Computed values

single Mo atom adsorbed at the B step edge (triangular microfacet) of Pd(111) / RPBE (remark: the adatom is metastable, as it's lower once it enters or rearranges the surface; functionals disagree on its spin; the slab's magnetism may be an artefact) / step attachment energy at the ascending step edge, relative to the terrace (negative if bound to the step): -1.272 eV